| Formula | Symmetry | Case | Method | Remark | Activation energy of diffusion at a fixed vacancy concentration [eV] |
|---|---|---|---|---|---|
| hexagonal NbB$_{2}$ | P6/mmm | Si diffusion by exchange with a vacancy, on the Nb sublattice, in a pair with one Nb vacancy | DFT-r2SCAN | this method missed its lab check; the ideal crystal is unstable in this method; a structure wasn't relaxed in its final electronic state; an upper bound | 3.40 |